DFT results

| Formula | Space group | System | Theory | Remark | Smallest-magnitude principal value of the ²⁹Si hyperfine tensor [MHz] | ²⁹Si hyperfine parameter A2 (principal values ordered by magnitude) [MHz] | Largest-magnitude principal component of A(²⁹Si) [MHz] |
|---|---|---|---|---|---|---|---|
| 3C-SiC | F-43m | O on C's site, 3C polytype, charge +1, spin 1/2, about Td symmetry, nucleus: Si with 4 C at 1.88 to 1.92 Å, 2.99 Å from the atom with the most spin, mean of 12 alike | HSE06 | the cell is far too small for this state; the isotropic part lacks core polarization | -0.50 | -0.58 | -1.68 |
| sinoite (disilicon dinitride oxide) | - | O vacancy adjacent to C replacing N, charge 0, spin 1/2, about C1 symmetry, nucleus: Si with 1 O at 1.63 Å, 2 N at 1.72 Å and 1 C at 1.82 Å, 1.82 Å from the atom with the most spin | HSE06 | the isotropic part lacks core polarization | 34.7 | 36.4 | 38.2 |